DFT results

Task: estimate the DD-RSH-CAM result for a substitutional Pd impurity at the Ge site in zinc-blende GeSi.
Answer: distance from the Pd atom to its nearest neighbour, Si (charge +1) 2.36 Å and displacement of the Pd atom from the lattice site (charge +1) 0.07 Å